First-principles data

GGA-PBEsol gives AgInSe2 in P3m1 a density of states within about 0.2 eV of the Fermi level of 0.182 states/eV per atom.
rev-vdW-DF2 predicts that NbSn2S3Se3 in P3m1 (pressurized to 0.5 GPa) has a volume of 22.7 Å³ per atom.
LAK predicts that LiOsO3 in R-3c (under biaxial strain of -1.5% in the (0001) plane) has a theoretical band gap of 0.00 eV.
GLLB-SC gives Sn5ZnO6 in Pmm2 ([010] axis strained by +2%, remaining dimensions unchanged) a hole mass (harmonic mean over directions) of 0.905 m_e.
SevenNet-l3i5+D3(BJ) (machine-learned potential) gives ScIn2GaO6 in R3 an elastic constant C44 of 65.04 GPa, a Poisson's ratio (Hill average) of 0.327, a longitudinal speed of sound in a polycrystal of 6.515 km/s, a transverse speed of sound in a polycrystal of 3.305 km/s and an elastic Debye temperature of 483.2 K.
PBE+D3(BJ) gives BiSbSe2Te in C2/m (uniaxial [001] strain of -2%) a volume of 28.8 Å³ per atom.
AM05 gives ordered ZnSe0.5Te0.5 in P3m1 a lowest optical phonon at the zone centre (negative if imaginary) of 40.96 cm⁻¹.
LDA predicts that GeZrO3 in I4/m (pressurized to 1.5 GPa) (remark: doubtful) has a hole mass (harmonic mean over directions) of 1.738 m_e.
SevenNet-l3i5 (machine-learned potential) predicts that Pb3VO5 in I4/mcm (remark: doubtful: it relaxed to a cell whose proportions differ from the given one's by over 8%; without LO-TO splitting) has a highest zone-center phonon of 639 cm⁻¹.
r²SCAN predicts that Mn3Ga in Pm has a magnetic moment of 0.00 μB per atom. When Mn3Ga (tetragonal D0_22, I4/mmm) is measured, the saturation moment per atom is 0.25 μB (approximate value).
r2SCAN+D3(BJ) gives Al2NP in P3m1 (sheared by +2.25% between the [0001] and [1-100] axes) a theoretical band gap of 0.00 eV.
GW (G0W0 from PBE) gives Bi2O2Se in I4/mmm (pressurized to 4.5 GPa) a theoretical band gap of 1.11 eV.
GGA-PBE predicts that TiNbO4 in Cmmm (+1% uniaxial strain along [001]) has a density of states within about 0.2 eV of the Fermi level of 0.632 states/eV per atom, an energy relative to the unstrained cell of 0.919 meV/atom and a uniaxial stress, positive in tension of 2.535 GPa.
GGA-PBE predicts that NaLaSn2O6 in I-42m has an electron effective mass of 0.30 electron masses.
GGA-PBE gives a 2D sheet of BiInSe2Te (remark: doubtful) an electron affinity of 4.52 eV.
MACE-MPA-0+D3(BJ) (machine-learned potential) predicts that InAlSe3 in R32 has a shear modulus (Hill average) of 20.43 GPa, a Young's modulus (Hill average) of 55.88 GPa, an elastic constant C11 of 105.1 GPa, an elastic constant C12 of 64.83 GPa, an elastic constant C13 of 47.16 GPa and an elastic constant C33 of 106.4 GPa.